Calculated properties

## orthorhombic Ni2Si (nickel silicide) [Pnma], Br_i, host Si forced off its site and replaced there by Br, exposed to 1 bar HBr + 1 bar H2, compound formation suppressed
r2SCAN results
remark: not checked against measurements; the whole cell distorts with the interstitial, so it may depend much on the cell's size; the small cell strains the interstitial, raising its energy
log10 of the solubility in Br atoms per host atom (100 °C): -114.9
log10 of the solubility in Br atoms per host atom (400 °C): -66.0
log10 of the solubility in Br atoms per host atom (800 °C): -43.2